r²SCAN on r²SCAN+rVV10 geometries run on clean Cu(100) surface, surface Cu atom (bonded to 8 Cu, and to O of the adsorbate; 0.1 Å above the adsorbate-free surface's top heavy atom) beside intact adsorbed HCOOH, θ = 0.99 nm⁻² finished: ground-state q_Bader(Cu) = 0.18 e, Bader charge on core-ionised Cu, counting the hole's positive charge = 0.67 e